DFT results

Within HSE06, the complex formed by a F interstitial defect and an O substitutional on C (F_i–O_C) in 4H-SiC (4H polytype, charge 0, spin 1/2, on the quasi-cubic site of C, about Cs symmetry, nucleus: Si with 4 C at 1.89 to 1.90 Å, 3.3 Å from the atom with the most spin) is found to have a spin density integrated over the atom's Voronoi cell of 0.020 electrons, a s-projected spin magnetization within the atom's PAW sphere of 0.010 electrons, an integrated p spin density inside the atomic PAW sphere of 0.007 electrons and an integrated d spin density inside the atomic PAW sphere of 0.001 electrons.